Computed values

Q: What does r²SCAN give for orthorhombic K₂Be₂MnTe₄ (I222)?
A: The ΔEf is -0.77 eV/atom.

Task: estimate the r²SCAN result for tetragonal LiClO₂ (P4₂/ncm).
Answer: ΔEf -0.79 eV/atom

Q: What does HSE06 give for elpasolite K2LiScF6 (Fm-3m)?
A: The ΔEf is -3.48 eV/atom.

Task: estimate the r²SCAN+rVV10 result for rhombohedral PdCl₃ (R-3c).
Answer: ΔEf -0.60 eV/atom

Task: estimate the r²SCAN+rVV10 result for monoclinic (H₃O)UO₂(PO₄) (P2₁).
Answer: ΔEf -2.19 eV/atom

Task: estimate the r²SCAN+U result for Li2FeCrO4 (P2/m).
Answer: ΔEf -2.17 eV/atom

Q: What does GGA-PBE give for rhombohedral Ba₂Pt₃O₈ (R-3m)?
A: The ΔEf is -1.27 eV/atom.

As measured, FeF3 (R-3c) has a formation enthalpy of -1020 kJ/mol, or -2.63 eV/atom.
Q: What does r²SCAN give for cubic FeF₃ (Im-3)?
A: The ΔEf is -2.62 eV/atom.